EtCOOH adsorbed on Ir(111), with a quarter layer of O in fcc hollows (2×2), coverage 0.98 per nm², intact by rev-vdW-DF2 (remark: at best metastable, as a reacted form is lower in r2SCAN+rVV10) => shortest O-Ir bond length between adsorbate and surface 2.13 Å